Calculated properties

When Al(N(CH3)2)(dmap) adsorbed on Al/Cu-terminated η2-CuAl(001) (axes b < c < a) (dmap: 1-dimethylamino-2-propoxide) is calculated with r²SCAN+rVV10//rev-vdW-DF2 (remark: the same calculation in rev-vdW-DF2 missed its lab check), the formation energy E_f with respect to solid aluminum and gaseous CH4, H2O, NH3 and H2 is 2.97 eV.
We ran r²SCAN+rVV10//rev-vdW-DF2 on CHN(CH)CH2CHN adsorbed on Co/Si-terminated CoSi2(110) (remark: the same calculation in rev-vdW-DF2 missed its lab check) and found that its formation energy referenced to gas-phase CH4, NH3 and H2 is 5.68 eV.
We ran RPBE//rev-vdW-DF2 on NiI adsorbed on Al-terminated NiAl(100) (remark: the same calculation in rev-vdW-DF2 missed its lab check) and found that its formation energy, ΔE_form, using solid Ni, HI gas and H2 gas as references is -2.28 eV.
When interstitial Cl in amorphous In-Ga oxide (In:Ga = 3:1) (at a site where it rests at charge -1 as a chloride ion, with Cl bonded to In at 2.63 Å, In at 2.63 Å, In at 2.75 Å, In at 2.85 Å, Fermi level at the conduction band minimum, against ½Cl2) is calculated with DD-PBE0 (remark: a learned potential made the glass; not checked against measurements; one site in one model; includes a lasting rearrangement of the glass), the E^f (q = -1) is -0.27 eV.
When an O vacancy near the interface of monoclinic-phase ZrO2(001) on an amorphous SiO2 layer (4.6 Å into the amorphous SiO2 from interface 2, at a site bonded to 2 Si, Fermi level at the VBM of monoclinic ZrO2, against O2 molecules) is calculated with hybrid DFT (HSE06) (remark: one site in one model; not checked against measurements), the defect formation energy E_f for q = +1 is 4.29 eV and the defect formation energy E_f for q = 0 is 5.65 eV.
We ran rev-vdW-DF2 on CH2OH coadsorbed with acac on Rh(211) (acac preadsorbed at 1.7 nm⁻²) (1.78 nm² cell, acac: acetylacetonate) (remark: this method missed its lab check on clean surfaces) and found that its formation energy referenced to gas-phase CH4, H2O and H2 is 0.59 eV.
When adsorbed WO(C2H4)Cl3 on W(110) is calculated with RPBE//rev-vdW-DF2 (remark: the same calculation in rev-vdW-DF2 missed its lab check; some starts fell apart, so it may be short-lived), the formation energy E_f with respect to solid tungsten and gaseous CH4, HCl, H2O and H2 is -1.35 eV.
We ran r²SCAN+rVV10//rev-vdW-DF2 on Ti(CH3NCH2)(N(CH3)2)2Cp adsorbed on Si/Ti-terminated C54-TiSi2(131) (axes a < b < c) (remark: the same calculation in rev-vdW-DF2 missed its lab check; a bond is so stretched that an adsorbate may be little more than its pieces) and found that its energy of formation from Ti(s), CH4(g), NH3(g) and H2(g) is 8.31 eV.